We ran DFT (PBEsol) on the band of the twist of NH2 bonded to Hf and Si (mixed with the rock of NH2 bonded to Si; the higher in wavenumber of 2 such; one mode per cell) at the reacting site after the step N-H* + N-Hf(NH2)3* → (N)2Hf(NH2)2* + NH3 (earlier: HfCl4 binds at N-H and loses Cl as HCl, then NH3 replaces the grafted group's Cl with NH2, releasing HCl (three times)) on β-Si3N4(0001) with 6.0 NH2 and 6.0 NH per nm² (1.5 nm² cell) (remark: not checked against measurements; the product may have lower forms; rough, from few k-points) and found that its in-plane infrared intensity I_x + I_y per cell is 47 km/mol.